K₃Na₆As₂P (Immm), (010) biaxial strain, ε = -3% by DFT-r2SCAN (remark: without LO-TO splitting) → highest phonon wavenumber at q = 0 (without LO–TO splitting) 213 cm⁻¹
BaCu₂As₂ (P4/nmm), lattice parameters set to BaCu₂Sb₂ values by HISS (remark: without LO-TO splitting) → highest phonon wavenumber at q = 0 (without LO–TO splitting) 141 cm⁻¹
In2Al2SbAs3 (P-4m2) by DFT-r2SCAN (remark: without LO-TO splitting) → highest phonon wavenumber at q = 0 (without LO–TO splitting) 354 cm⁻¹
K2GaAlO4 (P2/m) by DFT-r2SCAN (remark: without LO-TO splitting) → highest phonon wavenumber at q = 0 (without LO–TO splitting) 595 cm⁻¹